Calculated properties

## trigonal SbGaSO6 (P312)
DFT-LDA results
hole mass (harmonic mean over directions): 0.481 m_e

## Ga2AlInP4 (Cm)
PET-OMAD-S (machine-learned potential) results
energy of formation: -0.2 eV/atom

## In4GeO8 (C2/m)
r²SCANh results
theoretical smallest direct gap: 2.778 eV

## tetragonal Al2La4O (I4/mmm)
HSE results
energy of formation: -1.0 eV/atom

## Si5C (Imm2)
GGA-PBEsol results
volume: 16 Å³/atom

## monoclinic AuK4HCl2 (P2/m)
r²SCAN0 results
theoretical band gap: 4.4 eV

## TaO (P4/nmm)
LDA (VWN) results
theoretical band gap: 0.0 eV

## trigonal BeHg5Se2Te4 (P3m1)
MACE-MPA-0 (machine-learned potential) results
remark: without LO-TO splitting
top optical phonon: 438 cm-1

## BaCa2Sb2 (P-3m1)
PET-OMAD-S (machine-learned potential) results
elastic constant C44: 23.97 GPa
Poisson's ratio (Hill average): 0.274
longitudinal speed of sound in a polycrystal: 3.613 km/s
transverse speed of sound in a polycrystal: 2.018 km/s
elastic Debye temperature: 199.7 K

## tetragonal ZrMg3 (P4/mmm)
GGA-PBEsol results
elastic constant C13: 40.31 GPa
elastic constant C33: 67.04 GPa
elastic constant C44: 59.73 GPa
Poisson's ratio (Hill average): 0.244
longitudinal speed of sound in a polycrystal: 5.532 km/s
transverse speed of sound in a polycrystal: 3.219 km/s

## orthorhombic AgCs4I3 (Cmmm), at 4 GPa
HISS+SOC results
theoretical smallest direct gap: 1.953 eV

## tetragonal Al2Ga2InAs5 (I-4m2), +3% uniaxial strain along [110], other dimensions held
HSE results
mean distance to the nearest neighbour: 2.508 Å
shortest distance from Ga to its first shell of neighbours: 2.494 Å
longest distance from Ga to its first shell of neighbours: 2.504 Å

## tetragonal NiMg5 (P4/mmm)
DFT-LDA results
remark: doubtful: it includes the strain energy of another functional's geometry
energy of formation: 0.0 eV/atom

## trigonal ThLi2Br6 (P-31m)
MACE-MPA-0+D3(BJ) (machine-learned potential) results
bulk modulus: 15 GPa

## rhombohedral Ba4N2BrI (R-3m)
r²SCANh results
theoretical band gap: 1.9 eV

## triclinic Ba4Si2Se3S5 (P1)
r²SCAN results
mean electron mass: 0.66 m_e

## CaLuSe2 (R-3m)
r²SCAN+SOC results
density of states within about 0.2 eV of the Fermi level: 0.340 states/eV per atom
mean Fermi velocity: 6.739 10⁵ m/s

## trigonal Zn2Pt (P-3m1)
vdW-DF3-opt1 results
volume: 14 Å³/atom

## cubic CuAuSr2 (Fm-3m)
GGA-PBEsol results
theoretical band gap: 0.0 eV

## monoclinic InB3N4 (Cm)
GGA-PBEsol results
volume: 9 Å³/atom

## EuGe2-type BaSi2
r²SCAN results
resistivity times mean free path, ρλ (in the basal plane): 27.18 10⁻¹⁶ Ω m²
resistivity times mean free path, ρλ (along c): 36.53 10⁻¹⁶ Ω m²

## trigonal BeSrSbH (P3m1)
PBEsol+D3(BJ) results
mean electron mass: 0.49 m_e

## monoclinic Na2KPO3S (Cm), -1% biaxial strain in the (001) plane
r²SCAN results
lowest optical phonon at the zone centre (negative if imaginary): 91.85 cm⁻¹
mean electronic relative permittivity: 2.657
long-wavelength refractive index (mean over directions): 1.630

## tetragonal Hg4MgSTe4 (I-4m2), at 1.5 GPa
PET-OMat-S (machine-learned potential) results
remark: without LO-TO splitting
top optical phonon: 270 cm-1